r²SCAN+rVV10//rev-vdW-DF2 gives the reaction Co(tmeda)Cl2* → CoCl2* + tmeda* on Si-terminated CoSi2(111) (tmeda: tetramethylethylenediamine) (remark: the same calculation in rev-vdW-DF2 missed its lab check) an activation energy from the adsorbed reactant of 0.88 eV and a transition-state energy referenced to the vapor-phase reactant of -1.41 eV.
LDA predicts that In and Y co-doped wurtzite AlN (12.5% and 12.5% of cation sites, respectively) (stress-free, one quasi-random Al36In6Y6N48 cell, uniform polarization reversal through the layered hexagonal structure) (remark: not checked against measurements) has an energy barrier to polarisation reversal, ΔEb of 217.5 meV per formula unit, a reaction energy of polarization switching, E_final − E_initial, without dopant rearrangement of 0.7 meV per formula unit and a half the switched polarization along c of 122.4 μC cm⁻².
r²SCAN molecular dynamics gives the recoil ejection of Hf from the surface of reconstructed bare monoclinic HfO₂(001), then sulfur-substituted (S for O, 8.5 per 100 Å²) (kick along the outward normal to the Hf atom, which has 2 Hf-O and 4 Hf-S bonds to the surface and lies 1.38 Å below the highest atom, 1.06 nm² cell at 0 K) (remark: not checked against measurements; may be off, as the trajectory didn't conserve energy well; it passes close to another atom) an ejection threshold energy, Hf leaving as HfS₂ of 13.7 eV.
HSE06 on r²SCAN geometries gives a Zn atom (bonded to 3 O; 3.68 Å from the defect) at an O vacancy holding one H (charge -1; as H on metal; the missing O was bonded to 3 In and 1 Zn; nearest metals In at 2.0 Å, In at 2.1 Å, Zn at 2.4 Å, Zn at 3.2 Å and Zn at 3.2 Å) in amorphous mixed oxide of indium, gallium and zinc in the atomic proportions 2:1:3 (remark: such values missed their lab check; a learned potential made the glass; it may ionize in a larger cell; metals trap two of the electrons, and in HSE06 such forms are almost never as stable as charge +1; includes a lasting rearrangement of the glass) a ⁶⁷Zn quadrupole coupling constant (C_Q) of -18.4 MHz.
optB88-vdW//rev-vdW-DF2 gives MoO₂Br₂ on the Si-terminated (112) surface of tetragonal MoSi₂ bearing 6.5 CH₃ species per nm² (1.24 nm² cell) (remark: the same calculation in rev-vdW-DF2 missed its lab check on clean surfaces; the surface itself rearranges; the layer rearranges into a higher form than its reference, and a lower one may exist; it may split as it lands; the layer has a lower arrangement that the search missed; may include a further rebuilding of the surface) a ΔE_ads (negative for stable adsorption) of -1.67 eV.
r2SCAN gives perfect 60° dislocation with an interstitial Co at its core, in Si in No. 227 (Burgers vector 1/2⟨110⟩, line along ⟨110⟩, glide plane (111), core structure: glide set, with a 5/7 ring and its core atoms paired along the line, one defect per 15.4 Å of line) (remark: not checked against measurements) a charge transition level ε(+1/0) in the bulk, relative to the VBM of 0.55 eV.
HISS gives O at an interstitial site in amorphous Ga-Zn oxide (Ga:Zn = 1:1 at. ratio) (Fermi level at the conduction band minimum, against ½O2) (remark: a learned potential made the glass; not checked against measurements, and a related check on crystals missed) a formation energy spread (1σ) over sites at charge 0 of 0.22 eV and a formation energy spread (1σ) over sites at charge -2 of 0.49 eV.
PBEsol on HSE06 geometries predicts that Zn on Al's site next to Zn on Al's site in wurtzite AlN in P63mc (charge -1, spin 1/2, about Cs symmetry, nucleus: Al with 4 N at 1.87 to 1.91 Å, 4.36 Å from the atom with the most spin, mean of 2 alike) (remark: the isotropic part lacks core polarization) has a ²⁷Al isotropic hyperfine coupling constant of -4.52 MHz and a b(²⁷Al) = (A∥ − A_iso)/2 of 0.61 MHz.
HSE06-D3(BJ)//r²SCAN+rVV10 with a CCSD(T) cluster correction gives the etch step (*O)3SiF + H(g) → (*O)2SiF• + *OH (H• breaking the Si-O back bond, from the O side) on fluorine-covered α-cristobalite SiO₂(101) at 4.9 F atoms/nm² (1.63 nm² cell) (remark: this method missed its lab check on barriers; a lower path may exist; semilocal DFT tends to lower or remove radicals' barriers) a barrier height ΔE‡ above the adsorbed pre-reaction complex of 2.01 eV, a barrier height relative to the separated reactants of 1.99 eV, a ΔE‡_rev of 0.71 eV and a largest energy rise from any state to a later one on the reaction profile (overall barrier) of 2.01 eV.
r2SCAN gives an O atom (bonded to 4 Zn; 3.42 Å from the defect) at interstitial H (charge +1; as a hydroxyl; nearest metals Zn at 2.3 Å, Zn at 2.3 Å, Zn at 2.4 Å, Zn at 2.6 Å and Zn at 2.9 Å) in amorphous GaZnO_x (Ga/Zn = 1/5) (remark: not checked against measurements; a learned potential made the glass; without the cell's charged background, about 0.2 eV higher per unit of positive charge; with the core hole its sign may differ) an initial-state chemical shift of the O 1s binding energy from its mean in the defect-free film of -0.14 eV and an O 1s binding energy shift in the initial-state approximation, relative to the same atom without the defect of 0.16 eV.
r2SCAN predicts that Zn diffusion along the Σ11 [1-10] symmetric tilt boundary with a (113) boundary plane in fcc Cu (remark: this method missed its lab check) has an activation energy for diffusion along [1-10] (including any defect formation energy) of 1.28 eV, an activation energy for diffusion along [33-2] (including any defect formation energy) of 1.78 eV, an activation energy in the easiest direction minus the bulk value of -0.62 eV and a minimum Qgb plus segregation energy, relative to lattice diffusion of -0.70 eV.
r²SCAN+rVV10 predicts that a Ba atom occupying a Cd lattice site in zinc blende CdTe has a Bader charge of the Ba atom in charge state 0 of 1.36 e.
LAK on r²SCAN geometries predicts that a Zn atom (bonded to 4 O; 2.87 Å from the defect) (the higher in coupling of 2 such) at an O vacancy (charge +2; the missing O was bonded to 2 In and 2 Zn; nearest metals In at 2.4 Å, In at 2.5 Å, Zn at 2.5 Å, Zn at 2.9 Å and Zn at 2.9 Å) in amorphous In-Zn oxide (In:Zn = 1:3) (remark: such values missed their lab check; a learned potential made the glass) has a ⁶⁷Zn quadrupole coupling constant (C_Q) of 25.5 MHz.
r²SCAN+rVV10 predicts that Sr and Si co-doped wurtzite GaN (8.33% and 8.33% of cation sites, respectively) (stress-free, one quasi-random Ga40Sr4Si4N48 cell, uniform polarization reversal through the layered hexagonal structure) (remark: not checked against measurements) has an energy barrier to polarisation reversal, ΔEb of 459.3 meV per formula unit, a reaction energy of polarization switching, E_final − E_initial, without dopant rearrangement of -1.1 meV per formula unit and a half the switched polarization along c of 131.2 μC cm⁻².
harmonic transition-state theory on optB88-vdW//rev-vdW-DF2 predicts that the reaction SiH3CH3* → CH3* + SiH3* on Si-terminated IrSi(011) (axes b < a < c) precovered with 2.5 CH2CHCH2 per nm² (1.57 nm² cell) (remark: the same calculation in rev-vdW-DF2 missed its lab check on clean surfaces' barriers) has a log10 kf(200 °C) in s⁻¹ of -9.6, a log10 kf(300 °C) in s⁻¹ of -5.9, a log10 kf(400 °C) in s⁻¹ of -3.3 and a log10(reaction probability per collision from the gas) at 300 °C, site blocking by the layer ignored of -17.9.
DD-PBE0 gives Cl at an interstitial site in amorphous In-Ga oxide (In:Ga = 1:5 at. ratio) (at a site where it rests at charge -1 as a chloride ion, with Cl bonded to In at 2.52 Å, Ga at 2.66 Å, Fermi level at the conduction band minimum, against ½Cl2) (remark: a learned potential made the glass; not checked against measurements; one site in one model; includes a lasting rearrangement of the glass) a formation energy of the defect in the -1 charge state of -1.67 eV.